DFT results

H-terminated Si(001)-(2×1) under +1.5% biaxial strain, reaction H* + H* → H2(g) (recombinative desorption) at neighbouring atoms of two dimers in one row (Si-H and Si-H), cell cross-section 2.44 nm² parallel to the surface by r2SCAN+rVV10 (remark: not checked against measurements) -> reaction energy (to the separated products) 2.29 eV, reaction energy (to the adsorbed products, before desorption) 2.24 eV, desorption energy of the gaseous product 0.05 eV
reaction Al(dmap)(CH3)* → Al(CH3)* + dmap* on Cu(111), dmap: 1-dimethylamino-2-propoxide by RPBE//rev-vdW-DF2 (remark: this method puts whole depositions too far uphill) -> reaction energy (each species adsorbed separately) 1.33 eV
bare W(110) slab, reaction [C5H7O2]* + Mo(C6H6)2 → [C5H7O2]Mo(C6H6)* + C6H6 at a full inhibitor layer of acetylacetone (enol) (bound by Hacac → C5H7O2* + ½ H2; 2.7 per nm²), cell footprint 1.48 nm² by rev-vdW-DF2//r2SCAN+rVV10 (remark: not checked against measurements; a spectator ligand has slipped on or left its metal; a structure isn't fully relaxed) -> reaction energy (from the separated reactants to the separated products) 0.11 eV
the reaction NH3* + I* → NH2* + HI* on N/Ti-terminated TiN(100) by optB88-vdW//rev-vdW-DF2 (remark: not checked against measurements) -> reaction energy (each species adsorbed separately) 1.99 eV
the reaction cyclo[CCHCHCHCH]* → CHCHCHCHC* on Al/Ni-terminated NiAl(110) by rev-vdW-DF2 (remark: not checked against measurements) -> reaction energy (each species adsorbed separately) 0.27 eV
amorphous HfO2 with 6.7 OH per nm², reaction O-H* + HfCp(NMe2)3 → O-Hf(C5H5)(NMe2)2* + HNMe2 (HfCp(NMe2)3 = (cyclopentadienyl)tris(dimethylamido)hafnium) at a full inhibitor layer of ethanethiol (bound by EtSH + OH* → C2H5S* + H2O; 3.3 per nm²), less one molecule per cell,, 1.19 nm² cell by optB88-vdW//r2SCAN+rVV10 (remark: not checked against measurements; one patch of a glass that a learned potential made) -> reaction energy (from the separated reactants to the separated products) -1.33 eV
splitting of chemisorbed CH$_{3}$ into adsorbed CH$_{2}$ and a hydrogen adatom on Al-terminated Al$_{3}$Ta(110) by r2SCAN+rVV10//rev-vdW-DF2 (remark: not checked against measurements) -> reaction energy (each species adsorbed separately) 0.62 eV
surface reaction SiH$_{2}$N(CH$_{3}$)$_{2}$(a) → N(CH$_{3}$)$_{2}$(a) + SiH$_{2}$(a) over Si-terminated IrSi(011) (axes b < a < c) by optB88-vdW//rev-vdW-DF2 (remark: not checked against measurements) -> reaction energy (each species adsorbed separately) 0.37 eV
bare Ru(0001) slab, reaction [C4H10O3P]* + HfI4 → I* + [C4H10O3P]HfI3* at a full inhibitor layer of butylphosphonic acid (bound by BuPO3H2 → PC4H10O3* + ½ H2; 5.7 per nm²), less one molecule per cell,, cell footprint 1.57 nm² by rev-vdW-DF2//r2SCAN+rVV10 (remark: not checked against measurements; a chelated product may be lower; the reference layer relaxed to a lower form) -> reaction energy (from the separated reactants to the adsorbed products) -1.49 eV
surface reaction AlH$_{3}$(N(CH$_{3}$)$_{3}$)(ads) → AlH$_{3}$(ads) + N(CH$_{3}$)$_{3}$(ads) on Mo(110) by RPBE//rev-vdW-DF2 (remark: this method puts whole depositions too far uphill) -> reaction energy (each species adsorbed separately) 0.84 eV
amorphous SiO2 with 4.1 OH per nm², reaction O-[C5H13O2Si]* + HfCl4 → O-HfCl3* + [C5H13O2Si]Cl at a full inhibitor layer of trimethoxy(propyl)silane (bound by Si(nPr)(OMe)3 + H* → SiC5H13O2* + CH4O; 2.8 per nm²), less one molecule per cell,, 1.45 nm² cell by rev-vdW-DF2//r2SCAN+rVV10 (remark: not checked against measurements; one patch of a glass that a learned potential made; the slab has a lower form) -> reaction energy (from the separated reactants to the adsorbed products) -0.27 eV
the reaction SiBr2I* → SiBrI* + Br* on Si-terminated hexagonal MoSi2(10-11) by optB88-vdW//rev-vdW-DF2 (remark: not checked against measurements; the surface itself rearranges) -> reaction energy (each species adsorbed separately) -0.79 eV
Mo(OH)Cl$_{4}$* + H* → MoCl$_{4}$* + H$_{2}$O* on Si-terminated Mo$_{3}$Si(110) by rev-vdW-DF2 (remark: this method puts whole depositions too far uphill) -> reaction energy (each species adsorbed separately) 0.13 eV
the reaction Co(tmeda)Cl* → Co(tmeda)* + Cl* on Al/Co-terminated CoAl(110), tmeda: tetramethylethylenediamine by rev-vdW-DF2 (remark: this method puts whole depositions too far uphill) -> reaction energy (each species adsorbed separately) -0.73 eV
CH$_{3}$CH$_{2}$OH* → CH$_{3}$CH$_{2}$O* + H* on Ni(111) by rev-vdW-DF2 (remark: not checked against measurements) -> reaction energy (each species adsorbed separately) -0.64 eV
the reaction SiH2Cl2* → SiH2Cl* + Cl* on Si-terminated NbSi2(10-12) by rev-vdW-DF2 (remark: not checked against measurements) -> reaction energy (each species adsorbed separately) -0.71 eV